crystal, space group, case, functional, modulus of elasticity in shear [GPa], Young's modulus (Y) [GPa]
hexagonal BeMn₃V₃Ge₂, "P6̄2m, #189", -, r2SCAN, 86, 203
cubic Mn₄Mg₃CaO₁₂, "Im3̄, #204", -, r²SCAN+U, 132, 328
hexagonal HgPtY, "P6̄2m, #189", -, r2SCAN, 27, 75
hexagonal NbSrB₄, "P6/mmm, #191", spin-restricted, r2SCAN, 171, 389
rhombohedral In₄ZnP₄S, "R3m, #160", -, r²SCAN+rVV10, 33, 85
orthorhombic MoCrSrO₇, "Aem2, #39", -, r2SCAN, 14.2, 35
V2MnCoB4, Pmm2, -, r2SCAN, 187, 450
orthorhombic Ru₈WTi, "Amm2, #38", spin-restricted, r2SCAN, 126, 332
KZn3InO5, R3m, -, r2SCAN, 51, 134
tetragonal Zr₂YLuN₄, "P4/mmm, #123", -, r2SCAN, 162.1, 391
tetragonal Ga₃V₂, "P4/m, #83", -, r2SCAN, 76, 195
rhombohedral Sn₆Ir₇Dy₄, "R3̄m, #166", -, r2SCAN, 59, 154